Q: What does r2SCAN+D3(BJ)-ATM give for triclinic Hg2SbI2 (P-1)?
A: The formation energy is -0.4 eV per atom.

Q: What does RPA@r2SCAN give for tetragonal ZrNbCN (P4/mmm)?
A: The formation energy is -1.2 eV per atom.

Task: estimate the PET-OMat-S (machine-learned potential) result for triclinic CoAgGaSe2S (P1) (remark: not the ground state).
Answer: formation energy -0.3 eV per atom

Task: estimate the rev-vdW-DF2 result for tetragonal PtPd2In (P4/mmm).
Answer: formation energy -0.4 eV per atom

Task: estimate the RPA@r2SCAN result for orthorhombic FeCoB2 (Imm2) (remark: doubtful: it includes the strain energy of another functional's geometry).
Answer: formation energy 0.0 eV per atom

Task: estimate the r²SCAN result for Bi2In2S3O3 (P1).
Answer: formation energy -0.9 eV per atom

Task: estimate the PET-OMat-S (machine-learned potential) result for rhombohedral NiGaSb (R-3m).
Answer: formation energy -0.2 eV per atom

Q: What does LDA give for CuGe2As3 (Cc) (remark: doubtful: it includes the strain energy of another functional's geometry)?
A: The formation energy is 0.0 eV per atom.

Task: estimate the PBEsol result for triclinic Hg2SiSeS3 (P1).
Answer: formation energy -0.4 eV per atom

Q: What does PBEsol give for orthorhombic Ir5Al3 (Cmmm)?
A: The formation energy is -0.6 eV per atom.

Task: estimate the PBEsol result for tetragonal BaLaAgO4 (I4mm).
Answer: formation energy -2.0 eV per atom

Task: estimate the RPA@r2SCAN result for tetragonal Sc2ZrN3 (I4/mmm).
Answer: formation energy -2.0 eV per atom

Q: What does HSE06 give for orthorhombic YZrPd2 (Amm2)?
A: The formation energy is -0.9 eV per atom.

Task: estimate the PBEsol result for trigonal Cs2LiRhF6 (P-3m1).
Answer: formation energy -2.4 eV per atom

Task: estimate the r²SCAN result for rhombohedral K3RbBeP2 (R3m).
Answer: formation energy -0.5 eV per atom

Q: What does BEEF-vdW give for tetragonal Sc3ZnAlIn (I4/mmm)?
A: The formation energy is -0.4 eV per atom.

Q: What does r²SCAN give for cubic Sc6Ga2N (Fm-3m)?
A: The formation energy is -0.9 eV per atom.

Q: What does PET-OMAD-S (machine-learned potential) give for tetragonal ZnInGaSe4 (I-4)?
A: The formation energy is -0.6 eV per atom.

Q: What does r²SCAN give for Y2In2BN5 (R-3m) (remark: doubtful: two programs disagree under PBEsol)?
A: The formation energy is -0.3 eV per atom.

Task: estimate the rSCAN result for rhombohedral ScNaS2 (R-3m) (remark: doubtful: it includes the strain energy of another functional's geometry).
Answer: formation energy -2.0 eV per atom

Task: estimate the PET-MAD-S 1.6 (machine-learned potential) result for ZnRhCuSi (F-43m).
Answer: formation energy -0.2 eV per atom

Task: estimate the LDA result for hexagonal YTaB4 (P6/mmm).
Answer: formation energy -0.8 eV per atom

Q: What does RPA@r2SCAN give for NiAs-type scandium monotelluride?
A: The formation energy is -1.3 eV per atom.

Task: estimate the PBEsol result for Cu2CdSnS2Se2 (Fmm2).
Answer: formation energy -0.4 eV per atom